First-principles data

Zr2FeRh (Fm-3m, cubic) by mBEEF (remark: doubtful: it includes the strain energy of another functional's geometry) → relative total energy (Cmmm phase taken as zero) 10.19 meV atom⁻¹
Pd8Te (I4/mmm, tetragonal) by r2SCAN meta-GGA → V/N 15.6 A^3/atom
ordered In0.75Ga0.25P (R-3m, rhombohedral), P = 1.5 GPa by PET-MAD-S 1.6 (machine-learned potential) → V/N 19.4 A^3/atom
W4AuGeC2 (P-6m2), on the lattice of Cr4AuGeC2 by SevenNet-0 (machine-learned potential) → shear modulus (VRH average) 130.5 GPa, VRH Young's modulus 367.6 GPa, second-order elastic constant C11 858.3 GPa, second-order elastic constant C12 657.1 GPa, second-order elastic constant C13 587.2 GPa, second-order elastic constant C33 706.0 GPa
Li2HgSiSe4 (Ama2, orthorhombic) by HSE06 hybrid DFT → V/N 24.4 A^3/atom
ordered Ta0.5Nb0.5W3 (P4/mmm, tetragonal), biaxial ε∥ = +1%, (001) plane by DFT (PBEsol) → strain energy per atom 4.195 meV atom⁻¹, average in-plane stress (σxx + σyy)/2 (tensile > 0) 5.143 GPa
C5H4N2O3S2 (P-1, triclinic) by rVV10 → CBM effective mass 2.35 m_e
Fe3CoNi8 (Cmmm, orthorhombic), biaxial ε∥ = +1%, (001) plane by DFT (PBEsol) → average DOS within approximately ±0.4 eV of the Fermi level 0.847 states/eV per atom, spin polarization ratio near the Fermi energy -58.62 %, highest spin magnetic moment among all atomic sites 2.808 μ_B, strain energy per atom 1.748 meV atom⁻¹, average in-plane stress (σxx + σyy)/2 (tensile > 0) 2.795 GPa
PtAuSb2 (P-3m1, trigonal) by WC → average DOS within approximately ±0.2 eV of the Fermi level 0.431 states/eV per atom, mean Fermi velocity ⟨vF⟩ 6.756 10⁵ m/s
ScSiO (C2/m, monoclinic), in the LaSiO lattice by HSE06 hybrid DFT (remark: doubtful) → theoretical lowest direct bandgap 0.646 eV
CFN (P4/nmm, tetragonal) by rVV10 → ΔEf -0.12 eV per atom
CoPt (Pnma) by HSE06 hybrid DFT → theoretical energy gap 0.00 eV; vs observed: CoPt (P4/mmm): band gap 0 eV (metallic, no gap)
FeTeSe (P2/m, monoclinic) by HSE06 hybrid DFT → theoretical energy gap 0.42 eV
TaCoIrNi (Pmmm, orthorhombic) by DFT-LDA (remark: without LO-TO splitting) → highest optical phonon frequency at Γ 263 1/cm
KMgBiI6 (P312), +0.5% biaxial strain in the (0001) plane by TASK → CBM effective mass 2.36 m_e
FeSeO (P2_1/c, monoclinic), biaxial ε∥ = +1.2%, (100) plane by HSE06 hybrid DFT → unit-cell parameter a 5.315 Å, lattice parameter b 5.300 Å, cell parameter along the c axis 5.414 Å, crystallographic density Dx 6.764 g/cc, mean nearest-neighbour distance 1.909 Å, shortest Se nearest-neighbour distance 1.848 Å
In3Ga4P6As (Cm, monoclinic) by DFT (PBEsol) → hole effective mass mh* harmonically averaged over directions 0.155 m_e
AgCu6 (R-3m, rhombohedral) by DFT (PBEsol) → ΔEf 0.09 eV per atom
LaPb (I4_1/amd, tetragonal) by r2SCAN meta-GGA → V/N 32.3 A^3/atom
Rb2CdGeTe4 (I-42m) by MACE-MPA-0 (machine-learned potential) → ΔEf -0.61 eV per atom
FePd5 (Cmmm) by r2SCAN+rVV10 → average DOS within approximately ±0.2 eV of the Fermi level 0.699 states/eV per atom, spin polarization ratio near the Fermi energy -52.20 %, highest spin magnetic moment among all atomic sites 3.519 μ_B
TiMnIrCu (P4_2/mmc, tetragonal) by PET-OMat-S (machine-learned potential) → lowest Γ-point phonon frequency excluding acoustic modes (imaginary reported as negative) 103.2 1/cm
SrMgAg2Au3 (C2) by r2SCAN meta-GGA → crystallographic density Dx 10.71 g/cc, mean nearest-neighbour distance 2.834 Å, unit-cell parameter a 5.446 Å, lattice parameter b 10.23 Å, cell parameter along the c axis 5.736 Å, lattice angle β of the conventional cell 117.0 deg
Zr4RuN4 (I4/m, tetragonal) by DFT (PBEsol) → reflectance R at λ = 589 nm 52.45 %, refractive index n (λ = 589 nm) 3.283, k at 589 nm 3.046, refractive index n (λ = 193 nm) 2.012, k at 193 nm 1.935